IrZn2Sb (P21/c) was studied in r²SCAN+rVV10, where its heat of formation equals -0.21 eV per atom.

Within r²SCAN+rVV10, O2 Si1 (10-11) (P3_121) is found to have an E_vac − E_VBM of 8.34 eV. Experimentally, O2 Si1 (amorphous) has an ionisation energy of 9.4 eV.

Within r²SCAN, ScMoO2 (P-1) is found to have an atomic volume of 12.3 Å^3/atom.

Nb1 O2 (Pnma) was studied in r²SCAN, where its heat of formation equals -2.63 eV per atom. Experiment gives Nb1 O2 (I41/a) a formation enthalpy of -799 kJ/mol (298 K).

Within r²SCAN+U, Ge1 Ni2 O5 Zn1 (Imma) is found to have a density ρ of 6.19 g/cm³ and a signed distance to the hull of all other phases (positive above) of 39 meV/atom.

N8 Ni1 Ti7 (Fm-3m) (double counting: fixed, bands: pbesol, kelvin: 600) was studied in PBEsol+DMFT at 600 K with a fixed double counting, paramagnetic, where its DMFT bandgap Eg in the PM phase equals 0.0 eV, its m*/m_DFT from DMFT equals 2.32, its electronic specific heat coefficient γ per formula unit from dynamical mean-field theory equals 86.3 mJ/(mol K²), its maximum single-axis long-lived local moment of the paramagnetic phase from DMFT equals 1.19 μ_B and its largest equal-time local moment ⟨m_z²⟩^(1/2) from dynamical mean-field theory (DMFT) equals 1.43 μ_B.

Mn2Co4AlSi (P4/mmm) was studied in r²SCAN, where its magnetic moment per atom equals 1.13 μ_B/atom.

Within r²SCAN+rVV10, Ag2 O6 Sb1 Ta1 (P23) is found to have a heat of formation of -1.65 eV per atom.

Within r²SCAN+rVV10, Cu1 O6 Sc2 Te1 (Pc) is found to have a density ρ of 5.02 g/cm³, a signed distance to the hull of all other phases (positive above) of 99 meV/atom and a cohesive energy (E_coh) of 5.60 eV per atom.

Within r²SCAN, MoO (I4/mmm) is found to have a density ρ of 7.03 g/cm³, a signed distance to the hull of all other phases (positive above) of 300 meV/atom and a cohesive energy (E_coh) of 5.52 eV per atom.

Pd9 Ti1 V2 (10-10) (P-3m1) was studied in r²SCAN, where its surface energy per unit area equals 1.89 J m-2.

Al2 Ge1 Se6 Zn1 (Pna2_1) was studied in r²SCAN+rVV10, where its density ρ equals 4.48 g/cm³, its signed distance to the hull of all other phases (positive above) equals 22 meV/atom and its cohesive energy (E_coh) equals 3.70 eV per atom.

Within r²SCAN, N1 O2 Sc1 Si1 (Pna2_1) is found to have an incompressibility of 170 GPa.

Within r²SCAN+rVV10, B2O3 (Cmcm) (no spin) is found to have a density ρ of 2.44 g/cm³ and a cohesive energy (E_coh) of 6.77 eV per atom. Experimentally, B2O3 (amorphous, vitreous) has a density of 1.8766 g/cm³ (273 K). Experimentally, B2O3 (phase not stated) has a cohesive energy of 6.467 eV per atom (heats of formation).

As4 In1 La1 Mg3 (Pnma) was studied in r²SCAN+rVV10, where its theoretical band-gap energy equals 1.02 eV.

Cs1 I2 Rb2 (P-3m1) was studied in rev-vdW-DF2, where its magnetic moment per atom equals 0.00 μ_B/atom.